First-principles data

B2 Co1 La1 Ru1 (I-4m2, #119), (100) slab, t_film = 7.5 Å
functional: r2SCAN
work function: 4.03 eV

C4 Si1 Ti2 W1 (P3m1, #156), (11-20) slab, t_film = 8.1 Å
functional: PBEsol
remark: doubtful: the cell isn't fully relaxed
work function: 4.15 eV

HfSeTe (C2/m), sheet, 1 layer
functional: LDA
work function: 5.10 eV

Au1 Bi2 Pd3 Sb6 (R-3, #148), (0001) slab, t_film = 11.1 Å
functional: r2SCAN+SOC
work function: 4.25 eV

LaRu2Ge2 (I4/mmm), (100) surface, 6.4 Å film
functional: LDA
work function: 4.33 eV

O3 V2 (C2/m, #12), (100) slab, t_film = 5.0 Å
functional: PBEsol
work function: 5.00 eV
experiment: O3 V2 (R-3c): work function = 4.9 eV (average for clean surface)

Ta2Mo2C3 (C2/m), (010) surface, 7.7 Å film
functional: AM05
work function: 3.54 eV

Fe1 Rh1 Ti4 (P4/mmm, #123), (101) slab, t_film = 11.4 Å
functional: BEEF-vdW
work function: 3.48 eV